Computed values

| Compound | Case | Method | Remark | ⁶⁷Zn quadrupole coupling constant (C_Q) [MHz] | η (EFG) |
|---|---|---|---|---|---|
| amorphous InGaZnO₄ with a low mass density of 5.24 g cm⁻³ | Zn atom (neighbours O at 1.94, 2.06 and 2.17 Å; H at 1.61 Å; nearest metal Zn at 2.89 Å; 1.61 Å from the defect) at an O vacancy holding two H (charge 0; as two H on metals; the missing O was bonded to 2 Ga and 2 Zn; nearest metals Ga at 1.8 Å, Zn at 2.1 Å, Ga at 2.7 Å, Zn at 2.7 Å and Zn at 3.6 Å) | HSE06 on r2SCAN geometries | such values missed their lab check; a learned potential made the glass; includes a lasting rearrangement of the glass | 25.9 | 0.78 |